PET-MAD-S 1.6+D3(BJ) (machine-learned potential) predicts that trigonal ZrSn3Se8 (P-3m1, No. 164) has a formation energy of -0.69 eV atom⁻¹. PBE+D3(BJ) predicts that cubic spinel ZnIn2S4 has a formation energy of -0.84 eV atom⁻¹.